Within r2SCAN, a niobium–oxygen defect pair (Nb_Hf–O_i) in monoclinic HfO2 (No. 14) (charge -1) is found to have a Bader charge of Hf (one atom 2.6 Å from the defect's centre) of 2.65 e, a Bader charge of Hf (one atom 2.7 Å from the defect's centre) of 2.66 e, a Bader charge of O (one atom 3.1 Å from the defect's centre) of -1.36 e, a Bader charge of O (mean over 3 atoms 3.2 Å from the defect's centre) of -1.34 e, a Bader charge of O (one atom 3.3 Å from the defect's centre) of -1.35 e and a Bader charge of O (mean over 2 atoms 3.5 Å from the defect's centre) of -1.29 e.